Calculated properties

pristine RuAl (110) facet, F atom (bonded to W, and to Ru of the surface) of intact adsorbed WF6, coverage 1.00 per nm² / r²SCAN ΔSCF on r²SCAN+rVV10 geometries (remark: its lab check passed, but had no case like this; partly dissociated, with a bond stretched by over 18%; at best metastable, as a reacted form is lower) / F 1s BE (vs. EF, one-point calibration to experiment) 684.55 eV
bare monoclinic HfO2(-111), F atom (bonded to Mo; F-Mo 1.84 Å) of intact adsorbed MoF6, coverage 0.76 per nm² / r²SCAN ΔSCF on r²SCAN+rVV10 geometries (remark: its lab check passed, but had no case like this; at best metastable, as a reacted form is lower; less sure, as electrons probably drifted into a level that the hole pulls down) / F 1s core-electron binding energy (CEBE) from the adsorbate-free substrate's vacuum level on a scale anchored to one measured line 690.32 eV
β-Si3N4(0001) with 6.0 NH2 and 6.0 NH per nm², F atom (bonded to C; 2.2 Å above the adsorbate-free surface's top heavy atom; one of 3 alike) of intact adsorbed hexafluoroacetylacetone (enol), coverage 0.67 per nm² / HSE06 ΔSCF on r²SCAN+rVV10 geometries (remark: its lab check passed, but had no case like this; at best metastable, as a reacted form is lower) / F 1s core-electron binding energy (CEBE) from the adsorbate-free substrate's vacuum level on a scale anchored to one measured line 691.26 eV
clean Ir(111), F atom (bonded to C; one of 2 alike) of intact adsorbed CF2, coverage 0.98 per nm² / r²SCAN ΔSCF on r²SCAN+rVV10 geometries (remark: its lab check passed, but had no case like this) / F 1s BE (vs. EF, one-point calibration to experiment) 685.32 eV
hydroxylated α-Al2O3(0001), with 15.3 bridging OH per nm², F atom (in F4P; bonded to P; F-P 1.59 Å; one of 2 alike) of reacted PF5 (split into F4HOP (with OH from the slab, with no bond to the surface) and F (on Al)), coverage 0.73 per nm² / PBEsol ΔSCF on r²SCAN+rVV10 geometries (remark: its lab check passed, but had no case like this; other products may be lower) / F 1s core-electron binding energy (CEBE) from the adsorbate-free substrate's vacuum level on a scale anchored to one measured line 691.44 eV
Mo(110)-(2×1)-O (θ = 1/2, 3-fold hollow sites), F atom (bonded to 2 Mo of the surface; F-surface Mo 2.08 to 2.20 Å) of reacted NF3 (split into N (on Mo) and 3 × F (on Mo)), coverage 0.89 per nm² / RPBE ΔSCF on r²SCAN+rVV10 geometries (remark: its lab check passed, but had no case like this; other products may be lower) / F 1s BE (vs. EF, one-point calibration to experiment) 683.47 eV
α-cristobalite SiO2(101) with 4.9 Si-CH3 per nm², F atom (bonded to Si of the surface) of reacted F2 (split into CH3F (with CH3 from the slab, with no bond to the surface) and F (on Si)), coverage 0.61 per nm² / r²SCAN ΔSCF on r²SCAN+rVV10 geometries (remark: its lab check passed, but had no case like this; other products may be lower) / F 1s core-electron binding energy (CEBE) from the adsorbate-free substrate's vacuum level on a scale anchored to one measured line 691.68 eV
bare (010) surface of NiSi (space group Pnma, b < a and b < c), F atom (bonded to W; F-W 1.87 Å) of intact adsorbed WF6, coverage 0.89 per nm² / PBEsol ΔSCF on r²SCAN+rVV10 geometries (remark: its lab check passed, but had no case like this; the thin slab distorts; the surface is metastable, as it has a lower form; partly dissociated, with a bond stretched by over 18%; at best metastable, as a reacted form is lower) / F 1s BE (vs. EF, one-point calibration to experiment) 684.28 eV
clean Rh(111), F atom (bonded to Mo; F-Mo 1.87 Å) of intact adsorbed MoF6, coverage 1.01 per nm² / RPBE ΔSCF on r²SCAN+rVV10 geometries (remark: its lab check passed, but had no case like this; a charge-transfer final state, so the main line may lie higher) / F 1s BE (vs. EF, one-point calibration to experiment) 682.88 eV
Si(100)-(2×1) with every dimer capped by one OH and one H, the OH groups aligned on one side of the row, F atom (in F4S, which has no bond to the surface; bonded to S; accepting an H bond from O; one of 2 alike) of reacted SF6 (split into F4S (with no bond to the surface) and 2 × F (on Si)), coverage 0.85 per nm² / PBEsol ΔSCF on r²SCAN+rVV10 geometries (remark: its lab check passed, but had no case like this; other products may be lower) / F 1s core-electron binding energy (CEBE) from the adsorbate-free substrate's vacuum level on a scale anchored to one measured line 689.87 eV
clean Cu(111), F atom (in F3Ge; bonded to Ge) of reacted GeF4 (split into F3Ge (on Cu) and F (on Cu)), coverage 1.14 per nm² / r²SCAN ΔSCF on r²SCAN+rVV10 geometries (remark: its lab check passed, but had no case like this; other products may be lower) / F 1s BE (vs. EF, one-point calibration to experiment) 684.27 eV
bare Ru(0001), F atom (bonded to 3 Ru of the surface; one of 2 alike) of the adsorbed product of the step WF5* → WF4* + F* (earlier: WF6 dissociates at its bond to F), coverage 0.99 per nm² / PBEsol ΔSCF on r²SCAN+rVV10 geometries (remark: its lab check passed, but had no case like this; the product may have lower forms) / F 1s BE (vs. EF, one-point calibration to experiment) 683.29 eV